DFT results

We ran PBEsol at r²SCAN's lattice on the C_i–B_C pair in 4H-silicon carbide (space group P63mc, no. 186) (4H polytype, charge -1, Cs symmetry) and found that its d(C–B) at the defect is 1.448 Å.